First-principles data

r2SCAN+rVV10 run on short-circuited Ru(0001)/ZrO₂(111)/Ru(0001) capacitor with a polar Pca2_1 film, 6 cation planes thick, hcp Ru strained to fit the film, abrupt single-domain model, polarization counted from cubic fluorite, with 1/2 H added for each outermost cation at its top interface, polarized away from the top interface, at the interface that the polarization points away from (remark: not checked against measurements) finished: Zr(film)–Ru(electrode) contacts per unit interface area = 28.4 per nm², minimum Zr(film)–Ru(electrode) interatomic distance d_min = 3.09 Å, average Zr(film)–Ru(electrode) contact distance = 3.50 Å